Ni2CuSn2 in P3m1, on the lattice of Ni2AuSn2 by DFT (r2SCAN) → mean nearest-neighbour distance 2.584 Å, average of the 11 shortest interatomic distances from the Cu site 2.814 Å